Simulation summary

Crystal, Symmetry, Case, Theory, Result
Sn7MgO8, No. 107, -, MACE-MPA-0+D3(BJ) (machine-learned potential), G_VRH 22.71 GPa; polycrystalline Young's modulus (Hill) 60.42 GPa; elastic modulus C11 97.56 GPa; elastic modulus C12 81.63 GPa; elastic modulus C13 36.45 GPa; elastic modulus C33 65.66 GPa
L10 NiCo, No. 123, -, PBEsol, calculated density 9.426 g cm⁻³; average distance from each atom to its closest neighbor 2.423 Å
Co2PF, No. 166, at a pressure of 4 GPa, PBEsol, calculated bandgap energy 0.00 eV
Si4C3Ge, No. 8, uniaxially strained by -2% along [001], optB88-vdW, DOS within ~0.2 eV of EF 0.106 states/eV per atom